According to r2SCAN with HSE06 band edges, largely disordered Pb$_3$Ru on a HfSiO$_4$ substrate, interfacial oxygen 2 nm⁻² (remark: a learned potential made the glass; doubtful) has a p-SBH of 4.12 eV.
At the r2SCAN+rVV10 level, V$_2$C (111) deposited on Sr$_3$SiO$_5$ (101) (remark: this method failed a lab check: work of separation) shows a separation work of 2.24 J/m^2.
At the a dielectric-dependent hybrid + SOC level, Na0.5Ag0.5Ta0.75Nb0.25O3/LaAlO3 on Na0.5Ag0.5Ta0.75Nb0.25O3(001) shows a hole barrier from Na$_{0.5}$Ag$_{0.5}$Ta$_{0.75}$Nb$_{0.25}$O$_3$ into LaAlO$_3$ of 0.448 eV, a calculated E$_g$(Na$_{0.5}$Ag$_{0.5}$Ta$_{0.75}$Nb$_{0.25}$O$_3$) of 3.134 eV and a calculated E$_g$(LaAlO$_3$) of 5.332 eV.
According to r2SCAN+rVV10, YRh$_2$ (111) deposited on MoSe$_2$ (0001) (remark: this method failed a lab check: work of separation) has a separation work of 1.50 J/m^2.
According to r2SCAN+rVV10, the interface between Ba (110) and LaAlO$_3$ (10$\bar{1}$0) has a separation between the metal and substrate slabs of 1.53 Å.
According to r²SCAN, the Ni$_5$Ga$_3$/SiGe (110) interface has an interfacial energy of 0.53 J/m^2.
At the r2SCAN+rVV10 level, Al (110) deposited on rhombohedral InSe (0001) (remark: this method failed a lab check: work of separation) shows a separation work of 0.33 J/m^2.
At the r2SCAN with HSE06 band edges level, the TiSi$_2$/Si (111) interface, with Pd segregation (remark: this method failed its lab check) shows an n-SBH of 0.53 eV and a p-SBH of 0.59 eV.
At the r²SCAN level, Pt in place of Ti at the interface of TiSi(001) on Si(111) (1.95×10¹⁴ per cm²) (remark: another sort of site lies lower; an idealized interface; this method failed its lab check) shows an n-SBH shift relative to the undoped interface of 0.39 eV.
At the r2SCAN+rVV10 level, the interface between Ce (111) and LiCl (110) (remark: this method failed a lab check: a work of adhesion's change between two substrates) shows an ideal work of separation (W$_{sep}$) of 0.67 J/m^2, a work of adhesion W$_{ad}$ (at most 2γ_metal) of 0.67 J/m^2 and an angle of contact of 122 °.
According to r2SCAN+rVV10 with HSE06 band edges, 1L-Mo$_{0.75}$W$_{0.25}$S$_2$/1L-MoSe$_2$ (remark: this method failed a lab check: barrier for holes) has a hole barrier from MoSe$_2$ into Mo$_{0.75}$W$_{0.25}$S$_2$ of 0.541 eV.
At the a dielectric-dependent hybrid + SOC level, the SrTiO$_3$–K$_{0.5}$Na$_{0.5}$NbO$_3$ heterointerface, pseudomorphic on LSAT(001) (remark: this method failed a lab check: barrier for electrons) shows an electron barrier from SrTiO$_3$ into K$_{0.5}$Na$_{0.5}$NbO$_3$ of -0.571 eV.
At the r2SCAN+rVV10 with HSE06 band edges level, La$_2$O$_2$S (0001) with a Ti$_3$O (0001) overlayer (remark: this method failed a lab check: a barrier's change between two metals on one substrate) shows an n-SBH of 0.66 eV and a p-SBH of 3.42 eV.
According to r²SCAN, substitutional La at the SiO$_2$/Si(001) interface, Si site, dimer model (0.42×10¹⁴ per cm²) (remark: includes band bending; an idealized interface; this method failed its lab check) has an electron potential energy step due to the dopant, SiO$_2$ side minus Si side of -0.22 eV.
At the r2SCAN+rVV10 level, P4/nmm HfSiS(001) on Pa-3 MgTe2(100) (remark: this method failed a lab check: work of separation) shows a separation work of 0.37 J/m^2.
At the HSE06 + SOC level, the In$_{0.125}$Al$_{0.875}$P–In$_{0.25}$Ga$_{0.75}$P heterointerface, pseudomorphic on GaAs(001) shows an electron barrier from In$_{0.125}$Al$_{0.875}$P into In$_{0.25}$Ga$_{0.75}$P of 0.415 eV, a hole barrier from In$_{0.125}$Al$_{0.875}$P into In$_{0.25}$Ga$_{0.75}$P of -0.445 eV, a calculated E$_g$(In$_{0.125}$Al$_{0.875}$P) of 1.949 eV and a calculated E$_g$(In$_{0.25}$Ga$_{0.75}$P) of 1.919 eV.